Calculated properties

crystal & space group & case & functional & remark & result \\
\hline
Cd$_{2}$Hg$_{2}$ZnS$_{5}$ & I$\bar{4}$m2 & - & r2SCAN & - & average volume per atom 24.4 Å^3/atom \\
Zr$_{2}$InN & P6$_{3}$/mmc & B at the N position, site fraction 1/8 & HSE06 & doubtful: it includes the strain energy of another functional's geometry & energy of substitution 1.69 eV \\
CuSnSb2 & I-42d & (110) surface, 10.9 Å film & r2SCAN & - & mean NN distance 2.587 Å; film thickness (nucleus to nucleus) 9.496 Å; minimum distance between any two atoms 2.495 Å \\
ZnIn$_{2}$GeO$_{6}$ & R3 & neutral Cu interstitial defect, 40-atom cell, chemical potentials of the pure elements & PBEsol & - & E$_{f}$ 3.48 eV \\
Cr$_{2}$Ni$_{5}$Rh & I4/mmm & - & PBEsol+DMFT & - & maximum PM-phase persistent d-shell moment 2.601 Bohr magnetons; maximum short-time (τ = 0) d-shell moment 3.147 Bohr magnetons \\
Ni$_{2}$Se$_{3}$ & R$\bar{3}$c & neutral Ni monovacancy, periodic cell with 30 atoms & PBEsol & - & density of states within about 0.4 eV of the Fermi energy 0.602 states/eV per atom \\
NbSn$_{3}$S$_{7}$Se & P3m1 & Sb at the Se position, site fraction 1/4 & vdW-DF-cx & - & density of states within about 0.4 eV of the Fermi energy 0.194 states/eV per atom \\
Ba3SbO6 & R-3 & Bi substituting for Sb, 1 in 4 & r2SCAN & - & density of states within about 0.4 eV of the Fermi energy 0.839 states/eV per atom \\
ordered PtSe$_{1.8}$Te$_{0.2}$ & P3m1 & neutral interstitial Te, periodic cell with 45 atoms & r2SCAN+D3(BJ) & - & largest host-atom relaxation distance 0.895 Å \\
V$_{6}$PtGa & Pm$\bar{3}$ & Zn at the Ga position, site fraction 1/4 & PBEsol & - & density of states within about 0.4 eV of the Fermi energy 1.219 states/eV per atom \\
Ga4PAs2Sb & Amm2 & - & HSE06 & - & calculated widest gap in the density of states around E$_{F}$ 0.536 eV; calculated energy of the lowest unoccupied state relative to the highest occupied state 0.536 eV \\
CaCu3Sn4O12 & Im-3 & S substituting for O, 1 in 24 & PBEsol+DMFT & - & maximum PM-phase persistent d-shell moment 0.890 Bohr magnetons; maximum short-time (τ = 0) d-shell moment 0.956 Bohr magnetons \\
MgCd$_{3}$HgTe$_{5}$ & Cm & (010) facet, film 6.9 angstroms in thickness & r2SCAN & - & IP 5.50 eV \\
Th$_{7}$Te$_{12}$ & P$\bar{6}$ & - & PBEsol & - & density of states within about 0.4 eV of the Fermi energy 0.460 states/eV per atom \\
Mg$_{3}$Y$_{3}$Au$_{2}$Ga & P$\bar{6}$2m & neutral Y monovacancy, 27-atom cell, chemical potentials of the pure elements & PBEsol & - & E$_{f}$ 2.69 eV \\
Li$_{2}$Cu$_{2}$In$_{8}$As$_{3}$PS$_{8}$ & Pm & - & r2SCAN & - & average volume per atom 23.8 Å^3/atom \\